compound, symmetry, system, functional, result
monoclinic Sn5 Te6, No. 12, -, r2SCAN+rVV10, calculated E_gap 0.00 eV
rhombohedral Sb2 Se2 Te1 (0001), No. 160, -, r2SCAN+rVV10, surface energy γ 0.18 J m⁻²
Cr3Si-type Nb3Sb, -, -, DFT-r2SCAN, formation energy -0.36 eV per atom
hexagonal Ca2 Ir1 O4, No. 189, -, "r2SCAN+DMFT at 600 K, paramagnetic, with an assumed rate for phonons", DMFT resistivity at 600 K 1934 μΩ-cm
Tl2Ag2SnTe4, Fmm2, "temperature: 600, phases: crystal", DFT-r2SCAN, crystal volume V at T = 600 K from ab initio MD 33.66 Å3/atom
hexagonal Lu1 O3 Y1, No. 194, -, "a photodiode's simulation (drift-diffusion, with HSE06's gap and AMSET on r2SCAN's bands)", efficiency-bandwidth product 0.00 GHz; photodiode quantum efficiency (QE) at 266 nm 0.00 %
MgCdO2, Pna21, -, HSEsol, magnetic moment 0.00 μ_B/atom
hexagonal N1 Si1 Zr2, No. 194, -, linear response in r2SCAN, electron-phonon interaction constant λ 0.76
Mg2In2SeS4, P-3m1, -, Boltzmann equation in r2SCAN+rVV10, "relative coherence contribution to the lattice thermal conductivity at 300 K (BTE, r2SCAN) 2.47 %; r2SCAN+rVV10 anisotropy ratio (max/min) of the lattice thermal conductivity at 300 K 5.67; smallest principal value of the lattice thermal conductivity tensor at 300 K from the Boltzmann transport equation with r²SCAN 1.59 W/(m·K); mean phonon Γ/ω (r2SCAN+vdW, 300 K) 2.3 %; BTE-calculated mean phonon thermal conductivity κ_ph at 300 K using the r²SCAN functional 6.55 W/(m·K)"
tetragonal Al1 In1 Te4 Zn1, No. 82, -, fully quasi-harmonic phonons in HSE06 (with r2SCAN's k-mesh correction), "average linear thermal expansion coefficient at 300 K (HSE06, full QHA) 9.4 ppm/K"
Nb4ZnSi, P4/mcc, -, anisotropic Eliashberg theory in PBEsol, T_c (aniso. Eliashberg) 2.8 K
monoclinic N4 Nb1 Sc5, No. 12, -, isotropic Eliashberg theory in r2SCAN, isotropic Eliashberg T_c 0.0 K